Within r2SCAN+rVV10, C3H4Se2 (P-1, triclinic) is found to have a volume per atom of 13.9 Å3/atom. Ni3Ga3Ge4 (Im-3m) (no spin) was studied in r2SCAN meta-GGA, where its volume per atom equals 14.9 Å3/atom.